Computed values

Q: What does transition-state theory on HSE06-D3(BJ)//r2SCAN+rVV10 with a ωB97M-V cluster correction give for the etch step (*Si)GeHCl2 + HF(g) → *SiH + GeHCl2F(g) (HF breaking the last Ge-Si back bond) on Si(111):H (1 H per top Si) (1.15 nm² surface cell) (remark: r2SCAN+rVV10 missed its lab check on barriers)?
A: The log10 reaction rate (s⁻¹ per free site, from gas, 1 Torr, 25 °C) is -30.7, the log10 reaction rate (s⁻¹ per free site, from gas, 1 Torr, 250 °C) is -16.3, the log10 reaction rate (s⁻¹ per free site, from gas, 1 Torr, 600 °C) is -8.6, the log10 of the forward rate constant (s⁻¹) at 25 °C, starting from the adsorbed reactant is -25.1 and the log10 of the forward rate constant (s⁻¹) at 250 °C, starting from the adsorbed reactant is -9.4.

Task: estimate the transition-state theory on HSE06-D3(BJ)//r2SCAN+rVV10 with a CCSD(T) cluster correction result for the etch step (*O)3Si(OH) + HCl(g) → (*O)3SiCl + H2O(g) (HCl replacing OH) on α-quartz SiO2(10-10) with 7.6 vicinal silanols per nm² (1.31 nm² surface cell) (remark: r2SCAN+rVV10 missed its lab check on barriers).
Answer: log10 reaction rate (s⁻¹ per free site, from gas, 1 Torr, 25 °C) -20.0, log10 reaction rate (s⁻¹ per free site, from gas, 1 Torr, 250 °C) -10.6, log10 reaction rate (s⁻¹ per free site, from gas, 1 Torr, 600 °C) -5.5, log10 of the forward rate constant (s⁻¹) at 25 °C, starting from the adsorbed reactant -16.2, log10 of the forward rate constant (s⁻¹) at 250 °C, starting from the adsorbed reactant -4.1 and log10 of the forward rate constant (s⁻¹) at 600 °C, starting from the adsorbed reactant 2.3

Task: estimate the transition-state theory on r2SCAN+rVV10 result for the reaction In(CH3)3(g) → In(CH3)2* + CH3* (dissociative adsorption; In(CH3)2 goes to the P atom and CH3 to the In atom) at the two atoms of one dimer (bare In and bare P) on clean InP(001)-2×4 with mixed dimers (2.77 nm² cell) (remark: this method missed its lab check on barriers).
Answer: base-10 logarithm of the per-site rate (s⁻¹, per free site) of barrier crossing from the gas at 1 Torr and 550 °C 4.2, base-10 logarithm of the per-site rate (s⁻¹, per free site) of barrier crossing from the gas at 1 Torr and 700 °C 3.7, base-10 logarithm of the rate constant (s⁻¹) at 400 °C, with the adsorbed state as the initial state 10.6, base-10 logarithm of the rate constant (s⁻¹) at 550 °C, with the adsorbed state as the initial state 10.9 and base-10 logarithm of the rate constant (s⁻¹) at 700 °C, with the adsorbed state as the initial state 11.2

Q: What does transition-state theory on HSE06-D3(BJ)//r2SCAN+rVV10 give for the etch step (*Ge)(*GeH)(*Si)Si(OH) + HF(g) → (*Ge)(*GeH)SiF(OH) + *SiH (HF breaking the Si-Si back bond) on Si0.5Ge0.5(100) surface with OH on the Si atom and H on the Ge atom of every dimer, on alternating sides of the dimer row (reactant geometry at Si: r(Si–O) = 1.66, r(Si–Si) = 2.36, r(Si–Ge) = 2.40 and 2.47 Å, scissile bond 2.36 Å, A_cell = 1.22 nm²) (remark: r2SCAN+rVV10 missed its lab check on barriers; one random arrangement of the alloy)?
A: The log10 reaction rate (s⁻¹ per free site, from gas, 1 Torr, 250 °C) is -9.0, the log10 reaction rate (s⁻¹ per free site, from gas, 1 Torr, 600 °C) is -4.3, the log10 of the forward rate constant (s⁻¹) at 25 °C, starting from the adsorbed reactant is -17.8, the log10 of the forward rate constant (s⁻¹) at 250 °C, starting from the adsorbed reactant is -4.7 and the log10 of the forward rate constant (s⁻¹) at 600 °C, starting from the adsorbed reactant is 2.3.

Q: What does transition-state theory on r2SCAN+rVV10 give for the reaction NH2(g) + H* → NH3(g) (abstraction by a radical) at a surface Si atom on 4H-SiC(0001):H surface (0.98 nm² supercell) (remark: this method missed its lab check on barriers)?
A: The log10 reaction rate (s⁻¹ per free site, from the gas, 1 Torr, 1100 °C) is 4.3, the log10 reaction rate (s⁻¹ per free site, from the gas, 1 Torr, 1350 °C) is 4.4 and the log10 reaction rate (s⁻¹ per free site, from the gas, 1 Torr, 1600 °C) is 4.5.

Q: What does transition-state theory on HSE06-D3(BJ)//r2SCAN+rVV10 give for the reaction AsH3(g) + Cl* → AsH2* + HCl(g) (exchange with a surface group; the two bonds swap partners) at a surface Ge atom on chlorine-passivated germanium (111) surface (1.25 nm² surface cell) (remark: not checked against measurements)?
A: The base-10 logarithm of the per-site rate (s⁻¹, per free site) of barrier crossing from the gas at 1 Torr and 300 °C is -9.6, the base-10 logarithm of the per-site rate (s⁻¹, per free site) of barrier crossing from the gas at 1 Torr and 400 °C is -7.9, the base-10 logarithm of the per-site rate (s⁻¹, per free site) of barrier crossing from the gas at 1 Torr and 500 °C is -6.6 and the base-10 logarithm of the rate constant (s⁻¹) at 300 °C, with the adsorbed state as the initial state is -2.6.

Task: estimate the transition-state theory on rev-vdW-DF2//r2SCAN+rVV10 result for the etch step SOCl2(g) → Cl (on 1 Hf) + SOCl (on 1 Hf and 1 O) (SOCl2 breaking its S-Cl bond) on pristine amorphous HfO2 surface (1.19 nm² surface cell) (remark: not checked against measurements; one patch of a glass that a learned potential made).
Answer: log10 of the rate per empty site in s⁻¹ for gas-phase reactant at 1 Torr crossing the barrier at 600 °C 4.4, base-10 logarithm of the forward rate constant in s⁻¹ at 25 °C, with the adsorbed state as the initial state 5.8, base-10 logarithm of the forward rate constant in s⁻¹ at 250 °C, with the adsorbed state as the initial state 8.4 and base-10 logarithm of the forward rate constant in s⁻¹ at 600 °C, with the adsorbed state as the initial state 9.9